First-principles data

| formula | space group | case | theory | calculated band gap [eV] |
|---|---|---|---|---|
| NbCoCu₄ | F4̄3m, no. 216 | - | MS1 | 0.00 |
| CuBC4N4 | P-43m | +2% biaxial strain in the (110) plane | DFT-LDA | 3.19 |
| LiPd₂Zn | Fm3̄m, no. 225 | - | rMS-RPBEl | 0.00 |
| Co2MgSi | Fm-3m | - | vdW-DF | 0.00 |
| CaNbB₄ | P6/mmm, no. 191 | - | TM | 0.00 |
| Pd₂AgS₄ | P2/m, no. 10 | - | HSE | 0.65 |
| Hf₄B₃C | Pm3̄m, no. 221 | - | r2SCAN-L | 0.00 |
| SbInO₃ | Pnma, no. 62 | [010], [001] shear strain component = +1.2% | evGW0@r2SCAN | 3.10 |
| C₃H₃IN₂O₃ | P2₁/m, no. 11 | at 3 GPa | r2SCANh | 3.27 |
| C4H10Se | P21 | - | DD-r2SCANH | 6.40 |
| AlBiO₃ | C2/m, no. 12 | lattice fixed to that of ScBiO₃ | r²SCAN | 3.18 |
| Ba₄TiRuO₈ | Cmmm, no. 65 | lattice fixed to that of Sr₄TiRuO₈ | HSE | 1.51 |
| TaMo₄Se₁₀ | P1, no. 1 | at 4.5 GPa | r2SCAN+D3(BJ) | 0.00 |
| ZrCo₆Pt₄Si₂ | P6̄m2, no. 187 | - | GGA-PBEsol | 0.00 |
| Mn₆ZnSn | Pm, no. 6 | - | GGA-PBEsol | 0.00 |
| ZrCo₂ | Fd3̄m, no. 227 | - | optB86b-vdW | 0.00 |